Calculated properties

hydroxylated monoclinic HfO2(-111), with 2.3 terminal OH and 2.3 bridging OH per nm², C atom (in C8H8O2Ru; bonded to H, 2 C and Ru; one of 4 alike) of the adsorbed product of the step Ru(chd)(CO)3 → Ru(chd)(CO)2* + CO (chd = 1,3-cyclohexadiene), coverage 0.76 per nm²; r²SCAN ΔSCF on r²SCAN+rVV10 geometries (remark: not checked against measurements; the product may have lower forms); core-level C 1s binding-energy shift (relative to C bonded to H, 2 C and Ru in gaseous Ru(chd)(CO)3, 1.43, 1.51 and 2.22 Å from its heavy neighbours): -0.82 eV; initial-state part of the C 1s shift (relative to C bonded to H, 2 C and Ru in gaseous Ru(chd)(CO)3, 1.43, 1.51 and 2.22 Å from its heavy neighbours): -0.01 eV; final-state (screening) part of the C 1s shift (relative to C bonded to H, 2 C and Ru in gaseous Ru(chd)(CO)3, 1.43, 1.51 and 2.22 Å from its heavy neighbours): -0.81 eV
bare Mo(110), C atom (in CH3; bonded to 3 H, and to 3 Mo of the surface) of the adsorbed product of the step SiMe3* → SiMe2* + Me* (earlier: SiMe3(NMe2) dissociates at its bond to NMe2), coverage 0.89 per nm²; RPBE ΔSCF on r²SCAN+rVV10 geometries (remark: not checked against measurements; the product may have lower forms); core-level C 1s binding-energy shift (relative to C bonded to 3 H and Si in gaseous SiMe3(NMe2), after adding the adsorbate-free surface's work function): -0.91 eV
α-cristobalite SiO2(101) surface with 4.9 single silanol groups per nm², C atom (in C7H11Ru; bonded to 3 H and C; one of 2 alike) of the adsorbed product of the step O-H* + Ru(EtCp)(dmpd) → O-Ru(dmpd)* + EtCpH (dmpd = 2,4-dimethylpentadienyl), coverage 0.61 per nm²; r²SCAN ΔSCF on r²SCAN+rVV10 geometries (remark: not checked against measurements; the product may have lower forms); core-level C 1s binding-energy shift (relative to C bonded to 3 H and C in gaseous Ru(EtCp)(dmpd), 1.52 Å from its heavy neighbour): 0.25 eV; initial-state part of the C 1s shift (relative to C bonded to 3 H and C in gaseous Ru(EtCp)(dmpd), 1.52 Å from its heavy neighbour): 0.84 eV; final-state (screening) part of the C 1s shift (relative to C bonded to 3 H and C in gaseous Ru(EtCp)(dmpd), 1.52 Å from its heavy neighbour): -0.59 eV
TiN(111) slab capped by a complete O plane in place of the next N plane, with one O–H bond per three capping O atoms, C atom (bonded to 3 H and Ga; one of 3 alike) of intact adsorbed GaMe3, coverage 1.08 per nm²; PBEsol ΔSCF on r²SCAN+rVV10 geometries (remark: not checked against measurements; an idealized termination; the hole is probably overscreened in this small cell); core-level C 1s binding-energy shift (relative to C bonded to 3 H and Ga in gaseous GaMe3, after adding the adsorbate-free surface's work function): -2.03 eV